First-principles data

At the r²SCAN-L level, tetragonal VNi2Zn (space group #123) shows a mean atomic volume of 11.8 Å3/atom.

At the r2SCAN level, SrTaO2 (space group C2/m) shows an average DOS within approximately ±0.4 eV of the Fermi level of 0.534 states/eV per atom.

At the PBEsol on HSE06 bands + spin-orbit coupling level, wurtzite BAs shows a one-third of the trace of the electron mobility tensor at 300 K of 570.4 cm2/V·s, a mobility of electrons within the basal plane at T = 300 K of 763.8 cm2/V·s, a c-axis electron mobility at 300 K of 183.7 cm2/V·s, a μe along the stress axis at 300 K of 183.7 cm2/V·s and an electron mobility μe at 300 K averaged over directions normal to the stress axis of 763.8 cm2/V·s.

According to SevenNet-l3i5 (machine-learned potential), In4AlN2P3 (space group R3m) has a softest optical mode frequency at q = 0 (negative if unstable) of 40.74 cm-1.